Y5Ga2Sn (Fmmm), indium-for-tin substitution (InSn), 1 in 4 by PET-MAD-S 1.6 (machine-learned potential) => substitution energy 0.75 eV
PdAuSn4 (P4/mmm), indium-for-tin substitution (InSn), 1 in 16 by SevenNet-l3i5 (machine-learned potential) => substitution energy -0.18 eV